First-principles data

We ran r2SCAN+U+rVV10 on VCl2F (C2/m, #12) and found that its mean V Bader volume is 8.7 Å3, its mean Cl Bader volume is 27.9 Å3 and its mean F Bader volume is 13.4 Å3.
We ran r2SCAN meta-GGA on Ba2Ir4Si5 (Cmcm) and found that its formation enthalpy is -0.8 eV per atom.
We ran r2SCAN meta-GGA on intermetallic Ni2Pt3Cu4 (C2/m, #12) and found that its density of states at the Fermi level is 0.61 per eV per atom.
We ran r2SCAN meta-GGA on intermetallic Ca2Zn5Al3 (Ibam, #72) and found that its Bader partial charge averaged over Ca sites is 1.38 e, its Bader partial charge averaged over Zn sites is -0.92 e and its Bader partial charge averaged over Al sites is 0.62 e.